r2SCAN run on Li₂NiFeO₄ (P1̄) finished: ΔEf = -1.71 eV/atom